A H interstitial defect ($\mathrm{H_{i}}$) in germanium (Ge) (+1 charge state, lattice parameters fixed at experimental values) was studied in r2SCAN (remark: such values missed their lab check; one k-point can split like atoms by about 0.3 eV), where its Ge 2p core-electron binding energy shift ΔCEBE referenced to defect-free bulk (initial-state model, mean of 2 atoms at a distance of 1.7 Å from the defect centre) equals 0.65 eV, its Ge 2p core-electron binding energy shift ΔCEBE referenced to defect-free bulk (initial-state model, mean of 6 atoms at a distance of 3.2 Å from the defect centre) equals 0.27 eV and its Ge 2p core-electron binding energy shift ΔCEBE referenced to defect-free bulk (initial-state model, mean of 7 atoms at a distance of 4.2 Å from the defect centre) equals 0.23 eV.